* C_O accompanied by added H near the interface of an a-SiO2 layer on a-InGaZnO4 (model #2), d_int = 3.4 Å (in a-InGaZnO4, from interface #2): TASK (remark: one site in one model; a metastable level in HSE06; the glass itself may hold the carrier; includes a wider rearrangement of the stack; the same calculation in HSE06 missed its lab check) transition level above valence band of amorphous InGaZnO4 (+3/+2) 1.57 eV
* vacant O site with SH introduced, near the interface of amorphous Al2O3 on amorphous InGaZnO4, d_int = 0.2 Å (in a-InGaZnO4, from interface #1): TASK (remark: one site in one model; a metastable level in HSE06; the passivant doesn't stay bonded at the defect; an unsure charge correction; its depth differs with its charge; the same calculation in HSE06 missed its lab check) transition level above valence band of amorphous InGaZnO4 (+5/+4) 1.39 eV